Simulation summary

formula  space group  method  remark  bulk modulus [GPa]
Pt2NiAgAl6  P3m1  PBEsol  -  141
Mn3Fe9Co2Ni  Cm  MEAM (force field)  -  171
tetragonal Sc4AuGa3  P4/mmm, #123  PBEsol  -  92
rhombohedral Ba2Pd6GaAs  R-3m, #166  PBEsol  -  92
rhombohedral Sc3CrS6  R-3, #148  PBEsol  -  69
monoclinic Co8BC3  C2/m, #12  MACE-MPA-0 (machine-learned potential)  -  187
tetragonal Ti8Mn2CoRh5  I4/mmm, #139  PET-OMat-S (machine-learned potential)  -  176
monoclinic CsThS2F  P21/m, #11  PBEsol  -  26
trigonal Hf2TiS4Se2  P-3m1, #164  MACE-MPA-0+D3(BJ) (machine-learned potential)  -  43
monoclinic La6IrRhO14  C2/m, #12  PBEsol  doubtful  121
tetragonal TiRu4Ge3  I4/mmm, #139  MACE-MPA-0 (machine-learned potential)  -  266
orthorhombic LaNiRuGe2  F222, #22  SevenNet-0 (machine-learned potential)  -  107
triclinic AgZnGaSe3  P1, #1  PET-OMAD-S (machine-learned potential)  -  59
Cs2K2Mg4Sb3As  I4mm  PBEsol  -  20
V10Co  C2/m  PBEsol  -  206
hexagonal Y2ScGa3O9  P63, #173  MACE-MPA-0 (machine-learned potential)  -  162